{"compound": "AcInSn2Br8", "space_group": "P-1", "method": "r2SCAN+rVV10", "Sn 5s orbital occupancy per atom": 1.9, "centroid of the occupied Sn 5s PDOS (E_VBM = 0) [eV]": -5.31, "Sn 5p orbital occupancy per atom": 1.5, "Br 4p orbital occupancy per atom": 5.3, "centroid of the occupied Br 4p PDOS (E_VBM = 0) [eV]": -2.52}
{"compound": "PtFe2Cr", "space_group": "P4/mmm", "method": "r2SCAN", "imaginary part of the interband dielectric function at 3 eV": 20, "imaginary part of the interband dielectric function at 5 eV": 6.7}
{"compound": "VLiCl2F4", "space_group": "I4/mmm", "method": "HSE06", "theoretical band-gap energy [eV]": 2.29}
{"compound": "CuPd2La2", "space_group": "Immm", "method": "r2SCAN", "plasma frequency [eV]": 3.86, "RMS Fermi velocity [×10⁵ m/s]": 4.09, "ρλ [×10⁻¹⁶ Ω m²]": 14.8, "plasma frequency along the direction where it is lowest [eV]": 3.32, "maximum Drude plasma frequency [eV]": 4.19, "product of resistivity and electron mean free path along the most favourable axis [×10⁻¹⁶ Ω m²]": 12.5}
{"compound": "Pb6HgCl12", "space_group": "R-3", "method": "r2SCAN+rVV10", "average volume per atom [Å3/atom]": 30.3}
{"compound": "orthorhombic NbO5P", "space_group": "Pnma", "method": "GW (G₀W₀@r2SCAN)", "theoretical minimum vertical gap between the valence and conduction bands [eV]": 4.33, "VBM quasiparticle weight Z": 0.74, "renormalisation factor Z at the conduction-band minimum": 0.78, "bandgap calculated with spin–orbit coupling (SOC) [eV]": 4.29, "theoretical E_g^dir (with SOC) [eV]": 4.32}
{"compound": "ZnLa5Si2", "space_group": "I4/mcm", "method": "r2SCAN", "Si–Si nearest-neighbor distance [Å]": 2.51, "La–Si nearest-neighbor distance [Å]": 3.16, "La–Zn nearest-neighbor distance [Å]": 3.31}
{"compound": "Zn5CuPt2", "space_group": "I4/mmm", "method": "r2SCAN", "optical reflectivity R at 450 nm [%]": 47, "optical reflectivity R at 550 nm [%]": 79, "optical reflectivity R at 633 nm [%]": 82, "optical reflectivity R at 650 nm [%]": 82}